{"compound": "Cl2CsK4O2Rb", "space_group": "P4/m, #83", "method": "PBEsol", "remark": "doubtful", "m_h* (harmonic average over directions) [m_e]": 0.839}
{"compound": "Bi2SSb2Te5", "space_group": "P2/m, #10", "system": "freestanding sheet, 2 layers", "method": "r²SCAN+rVV10", "m_h* (harmonic average over directions) [m_e]": 0.477}
{"compound": "Se3TeW2", "space_group": "P2/m, #10", "system": "freestanding sheet, 2 layers", "method": "r²SCAN+D3(BJ)-ATM", "m_h* (harmonic average over directions) [m_e]": 1.067}
{"compound": "GaAl2AsSb2", "space_group": "I-4m2", "method": "PBEsol+D3(BJ)", "m_h* (harmonic average over directions) [m_e]": 0.114}
{"compound": "BaBr3Rb", "space_group": "Pmmn, #59", "method": "r²SCAN", "remark": "doubtful", "m_h* (harmonic average over directions) [m_e]": 3.118}
{"compound": "Au4CsO4Rb3", "space_group": "Imm2, #44", "method": "r²SCAN", "remark": "doubtful", "m_h* (harmonic average over directions) [m_e]": 5.032}
{"compound": "KNa2YBrCl5", "space_group": "P1", "method": "SCAN", "remark": "doubtful", "m_h* (harmonic average over directions) [m_e]": 4.041}
{"compound": "AgCuGa2SeTe3", "space_group": "P1, #1", "method": "PBEsol", "remark": "doubtful: the gap is so narrow that the bands may be inverted", "m_h* (harmonic average over directions) [m_e]": 0.087}
{"compound": "Br7I5Pb4Sr2", "space_group": "Pm, #6", "method": "rVV10", "remark": "doubtful", "m_h* (harmonic average over directions) [m_e]": 1.059}
{"compound": "LaO6ScY2", "space_group": "Cm, #8", "method": "r²SCAN", "m_h* (harmonic average over directions) [m_e]": 1.185}
{"compound": "CaN2O4SrTa2", "space_group": "Pm, #6", "method": "PBEsol", "m_h* (harmonic average over directions) [m_e]": 0.710, "Hill-averaged shear modulus G_H [GPa]": 89.12, "Young's modulus (Voigt–Reuss–Hill average) [GPa]": 225.9, "highest Gamma-point phonon wavenumber of the calculated cell [cm^-1]": 966.1, "Poisson's ratio (Voigt–Reuss–Hill average)": 0.268, "polycrystalline longitudinal elastic wave velocity v_l [km/s]": 6.112}
{"compound": "CaRb2S4Zn2", "space_group": "C2/m, #12", "method": "r²SCAN", "remark": "doubtful", "m_h* (harmonic average over directions) [m_e]": 1.033}
{"compound": "CaGe2O9Sn2", "space_group": "C2, #5", "method": "r²SCAN", "remark": "doubtful", "m_h* (harmonic average over directions) [m_e]": 4.301}
{"compound": "PtSe6Sn2", "space_group": "R-3, #148", "system": "freestanding sheet, 2 layers", "method": "r²SCAN+rVV10", "remark": "doubtful: two programs disagree under rev-vdW-DF2", "m_h* (harmonic average over directions) [m_e]": 1.512}
{"compound": "GeNiTi half-Heusler", "method": "PBEsol", "m_h* (harmonic average over directions) [m_e]": 0.872, "Hill-averaged shear modulus G_H [GPa]": 91.14, "Young's modulus (Voigt–Reuss–Hill average) [GPa]": 230.0, "second-order elastic constant C11 [GPa]": 265.9, "second-order elastic constant C12 [GPa]": 108.5}
{"compound": "GeSn4Te5", "space_group": "I4, #79", "method": "PBEsol", "remark": "doubtful: the gap is so narrow that the bands may be inverted", "m_h* (harmonic average over directions) [m_e]": 0.145}
{"compound": "AlCaFGeO4", "space_group": "C2/c, #15", "method": "mBJ", "m_h* (harmonic average over directions) [m_e]": 2.843}
{"compound": "CdMgTe2", "space_group": "Cm, #8", "method": "GLLB-SC", "m_h* (harmonic average over directions) [m_e]": 0.363}
{"compound": "Ag2Ba2CaS4", "space_group": "C2/m, #12", "method": "vdW-DF-C09", "m_h* (harmonic average over directions) [m_e]": 0.549}
{"compound": "MgCd2Zn2S5", "space_group": "Imm2", "method": "r²SCAN", "m_h* (harmonic average over directions) [m_e]": 0.543}
{"compound": "Mg5S4Se", "space_group": "I4/mmm", "method": "r²SCAN", "m_h* (harmonic average over directions) [m_e]": 0.509}
{"compound": "CaS5Sn2", "space_group": "Pmmn, #59", "method": "optB88-vdW", "m_h* (harmonic average over directions) [m_e]": 0.777}
{"compound": "CdTe2Zn", "space_group": "Cm, #8", "method": "PBEsol+D3(BJ)", "m_h* (harmonic average over directions) [m_e]": 0.215}
{"compound": "OsP12Ru2", "space_group": "P1, #1", "method": "MGGAC", "remark": "doubtful", "m_h* (harmonic average over directions) [m_e]": 0.707}